DFT results

| Crystal | Case | Method | Remark | Result |
|---|---|---|---|---|
| C on Si's site near the interface of nitrided SiO2 on 4H-SiC(11-20) | 3.7 Å into the 4H-SiC from interface 1, at a site bonded to 4 C | TASK | one site in one model; the same calculation in HSE06 missed its lab check | Et − Ev (0/-1), 4H-SiC 2.90 eV |
| interstitially incorporated C close to where the Al₂O₃ film meets the 4H-SiC(0001) substrate | 0.7 Å into the amorphous Al2O3 from interface 1, the Si face, (0001), of 4H-SiC against Al2O3, bonded to 1 C + 3 Si at charge +2, bonded to 4 Si at charge -2 | HSE06 | one site in one model; includes a wider rearrangement of the stack; the defect moves or rebonds away from this site; not converged with the cell's size; its depth differs with its charge; this method missed its lab check | Et − Ev (+2/-2), 4H-SiC 1.76 eV; thermodynamic charge-transition level ε(+2/-2) below the conduction-band minimum of 4H-SiC 1.37 eV; +2/-2 CTL referenced to the VBM of amorphous Al₂O₃ 3.35 eV; EC − Et (+2/-2, a-Al₂O₃) 2.09 eV |